DFT results

crystal	symmetry	method	remark	result	observed
La3Au3BiSb3	C2, No. 5	r²SCAN	-	κL along a at room temperature (BTE, r2SCAN) 1.50 W/mK; BTE-calculated b-direction phonon thermal conductivity κph at room temperature in r2SCAN 1.48 W/mK; c-axis lattice thermal conductivity at room temperature from the Boltzmann transport equation with r2SCAN 1.48 W/mK; Λ at κ_cum/κL = 0.5 (r2SCAN phonon BTE, 300 K) 58.0 nm; isotopically pure average lattice thermal conductivity at room temperature (r2SCAN, BTE) 1.49 W/mK; four-phonon scattering fraction for heat-carrying modes at room temperature from the Boltzmann transport equation with r2SCAN 5.3 %	-
Li2CuVSe2S2	Cmm2, No. 35	r²SCAN	-	κL along a at room temperature (BTE, r2SCAN) 2.15 W/mK; BTE-calculated b-direction phonon thermal conductivity κph at room temperature in r2SCAN 1.98 W/mK; c-axis lattice thermal conductivity at room temperature from the Boltzmann transport equation with r2SCAN 10.19 W/mK; Λ at κ_cum/κL = 0.5 (r2SCAN phonon BTE, 300 K) 44.4 nm; isotopically pure average lattice thermal conductivity at room temperature (r2SCAN, BTE) 4.85 W/mK; four-phonon scattering fraction for heat-carrying modes at room temperature from the Boltzmann transport equation with r2SCAN 23.7 %	-
α-germanium	-	r²SCAN	-	κL along a at room temperature (BTE, r2SCAN) 62.39 W/mK; BTE-calculated b-direction phonon thermal conductivity κph at room temperature in r2SCAN 62.39 W/mK; c-axis lattice thermal conductivity at room temperature from the Boltzmann transport equation with r2SCAN 62.39 W/mK; Λ at κ_cum/κL = 0.5 (r2SCAN phonon BTE, 300 K) 355.3 nm; isotopically pure average lattice thermal conductivity at room temperature (r2SCAN, BTE) 70.80 W/mK; 4ph share of heat-carrying phonon scattering at room temperature in r2SCAN 8 %	thermal conductivity 0.6 W/(cm K) (diamond, 300 K), thermal conductivity 0.586 W/(cm K) (cubic, 300 K)
ZnGeTeO6	P312, No. 149	r²SCAN	-	κL along a at room temperature (BTE, r2SCAN) 8.81 W/mK; BTE-calculated b-direction phonon thermal conductivity κph at room temperature in r2SCAN 8.81 W/mK; c-axis lattice thermal conductivity at room temperature from the Boltzmann transport equation with r2SCAN 5.38 W/mK; Λ at κ_cum/κL = 0.5 (r2SCAN phonon BTE, 300 K) 26.4 nm; isotopically pure average lattice thermal conductivity at room temperature (r2SCAN, BTE) 7.81 W/mK; four-phonon scattering fraction for heat-carrying modes at room temperature from the Boltzmann transport equation with r2SCAN 14.1 %	-
CsNaSn2Sb2	R-3m, No. 166	r²SCAN+rVV10	-	κL along a at room temperature (BTE, r2SCAN) 1.18 W/mK; BTE-calculated b-direction phonon thermal conductivity κph at room temperature in r2SCAN 1.18 W/mK; c-axis lattice thermal conductivity at room temperature from the Boltzmann transport equation with r2SCAN 0.77 W/mK; Λ at κ_cum/κL = 0.5 (r2SCAN phonon BTE, 300 K) 9.2 nm; isotopically pure average lattice thermal conductivity at room temperature (r2SCAN, BTE) 1.04 W/mK; four-phonon scattering fraction for heat-carrying modes at room temperature from the Boltzmann transport equation with r2SCAN 19.8 %	-
Na6LaSb3	R-3m	r²SCAN	-	κL along a at room temperature (BTE, r2SCAN) 0.81 W/mK; BTE-calculated b-direction phonon thermal conductivity κph at room temperature in r2SCAN 0.81 W/mK; c-axis lattice thermal conductivity at room temperature from the Boltzmann transport equation with r2SCAN 0.62 W/mK; Λ at κ_cum/κL = 0.5 (r2SCAN phonon BTE, 300 K) 4.8 nm; isotopically pure average lattice thermal conductivity at room temperature (r2SCAN, BTE) 0.75 W/mK; four-phonon scattering fraction for heat-carrying modes at room temperature from the Boltzmann transport equation with r2SCAN 23.0 %	-
wurtzite-derived magnesium germanium nitride	-	r²SCAN+rVV10	-	κL along a at room temperature (BTE, r2SCAN) 63.25 W/mK; BTE-calculated b-direction phonon thermal conductivity κph at room temperature in r2SCAN 67.11 W/mK; c-axis lattice thermal conductivity at room temperature from the Boltzmann transport equation with r2SCAN 68.74 W/mK; Λ at κ_cum/κL = 0.5 (r2SCAN phonon BTE, 300 K) 283.5 nm; isotopically pure average lattice thermal conductivity at room temperature (r2SCAN, BTE) 73.43 W/mK; four-phonon scattering fraction for heat-carrying modes at room temperature from the Boltzmann transport equation with r2SCAN 1.9 %	-
magnesium cobaltite	R3m, No. 160	r²SCAN	without scattering by electrons or spins	κL along a at room temperature (BTE, r2SCAN) 29.95 W/mK; BTE-calculated b-direction phonon thermal conductivity κph at room temperature in r2SCAN 29.95 W/mK; c-axis lattice thermal conductivity at room temperature from the Boltzmann transport equation with r2SCAN 27.49 W/mK; isotopically pure average lattice thermal conductivity at room temperature (r2SCAN, BTE) 29.32 W/mK; r2SCAN Boltzmann-transport lattice thermal conductivity κl along the best-conducting direction at room temperature 29.95 W/mK	-
SrCa3O4	Pm-3m, No. 221	r²SCAN	-	κL along a at room temperature (BTE, r2SCAN) 10.97 W/mK; BTE-calculated b-direction phonon thermal conductivity κph at room temperature in r2SCAN 10.97 W/mK; c-axis lattice thermal conductivity at room temperature from the Boltzmann transport equation with r2SCAN 10.97 W/mK; Λ at κ_cum/κL = 0.5 (r2SCAN phonon BTE, 300 K) 71.3 nm; isotopically pure average lattice thermal conductivity at room temperature (r2SCAN, BTE) 11.05 W/mK; four-phonon scattering fraction for heat-carrying modes at room temperature from the Boltzmann transport equation with r2SCAN 9.3 %	-
Sc2PdB3C3Bi	P3, No. 143	r²SCAN	without scattering by electrons	κL along a at room temperature (BTE, r2SCAN) 28.18 W/mK; BTE-calculated b-direction phonon thermal conductivity κph at room temperature in r2SCAN 28.18 W/mK; c-axis lattice thermal conductivity at room temperature from the Boltzmann transport equation with r2SCAN 1.02 W/mK; isotopically pure average lattice thermal conductivity at room temperature (r2SCAN, BTE) 24.17 W/mK; r2SCAN Boltzmann-transport lattice thermal conductivity κl along the best-conducting direction at room temperature 28.18 W/mK	-
AgZnInTe3	Cm, No. 8	r²SCAN+rVV10	-	κL along a at room temperature (BTE, r2SCAN) 2.19 W/mK; BTE-calculated b-direction phonon thermal conductivity κph at room temperature in r2SCAN 2.67 W/mK; c-axis lattice thermal conductivity at room temperature from the Boltzmann transport equation with r2SCAN 2.13 W/mK; Λ at κ_cum/κL = 0.5 (r2SCAN phonon BTE, 300 K) 70.5 nm; isotopically pure average lattice thermal conductivity at room temperature (r2SCAN, BTE) 2.36 W/mK; four-phonon scattering fraction for heat-carrying modes at room temperature from the Boltzmann transport equation with r2SCAN 29.0 %	-
praseodymium oxysulphide	I4/mmm, No. 139	r²SCAN+rVV10	-	κL along a at room temperature (BTE, r2SCAN) 8.74 W/mK; BTE-calculated b-direction phonon thermal conductivity κph at room temperature in r2SCAN 8.74 W/mK; c-axis lattice thermal conductivity at room temperature from the Boltzmann transport equation with r2SCAN 2.97 W/mK; Λ at κ_cum/κL = 0.5 (r2SCAN phonon BTE, 300 K) 8.3 nm; isotopically pure average lattice thermal conductivity at room temperature (r2SCAN, BTE) 6.83 W/mK; four-phonon scattering fraction for heat-carrying modes at room temperature from the Boltzmann transport equation with r2SCAN 11.0 %	-